formula & space group & functional & calculated absorption onset relative to the band gap [eV] & threshold energy for direct absorption of 10 per micrometer [eV] & direct optical absorption coefficient α at λ = 589 nm [per μm] & ideal PCE at 0.5 μm absorber thickness (direct transitions only) [%] \\
\hline
LiAgGa2Se4 & I-4 & r2SCAN shifted to the HSE06 gap & 0.11 & 3.25 & 0.00 & 14.0 \\
Al$_{2}$V$_{2}$O$_{7}$ & C2/c, no. 15 & r2SCAN+U shifted to the HSE06 gap & 0.05 & 2.65 & 0.00 & 10.5 \\
Cs2HgZn2Se4 & C2/m & r2SCAN+rVV10 shifted to the HSE06 gap & 0.81 & 3.32 & 0.25 & 10.8 \\
CsCeMnO3 & Cmcm & r2SCAN+U shifted to the HSE06 gap & 0.59 & 4.99 & 0.00 & 4.2 \\
BaY2Se4 & Pnma & r2SCAN+rVV10 shifted to the HSE06 gap & 0.78 & 3.56 & 0.00 & 5.6 \\
FeP$_{2}$O$_{7}$ & P$\bar{1}$, no. 2 & r2SCAN+U shifted to the HSE06 gap & 0.03 & 2.24 & 2.7 & 21.9 \\
Tl$_{2}$HgSiSe$_{4}$ & I$\bar{4}$2m, no. 121 & r2SCAN+rVV10 shifted to the HSE06 gap & 0.64 & 2.27 & 4.5 & 15.2 \\
C$_{10}$H$_{8}$FNO$_{4}$ & P$\bar{1}$, no. 2 & r2SCAN+rVV10 shifted to the HSE06 gap & 0.08 & 2.52 & 0.00 & 10.7 \\
Rb4CuAgAs2 & No. 12 & r2SCAN+rVV10 shifted to the HSE06 gap & 0.39 & 2.50 & 0.49 & 18.4 \\
Ca3AlAs3 & Cmce & r2SCAN+rVV10 shifted to the HSE06 gap & 0.45 & 2.53 & 1.4 & 18.4 \\
Li8CoN3 & C2/m & r2SCAN shifted to the HSE06 gap & 0.01 & 2.11 & 9.8 & 31.7 \\
Na$_{4}$CaU$_{3}$N$_{8}$ & R$\bar{3}$m, no. 166 & r2SCAN shifted to the HSE06 gap & 0.37 & 2.99 & 0.00 & 7.8 \\
InGa2CrSe6 & C2/c & r2SCAN shifted to the HSE06 gap & 0.28 & 2.03 & 12 & 26.3 \\
K3BiP2S8 & P212121 & r2SCAN shifted to the HSE06 gap+SOC & 0.29 & 3.03 & 0.00 & 9.6 \\
CsCuH2F8 & C2/m & r2SCAN shifted to the HSE06 gap & 0.20 & 3.00 & 0.00 & 6.8 \\
YIrF$_{7}$ & P2$_{1}$/c, no. 14 & r2SCAN shifted to the HSE06 gap & 0.00 & 2.27 & 0.00 & 8.9 \\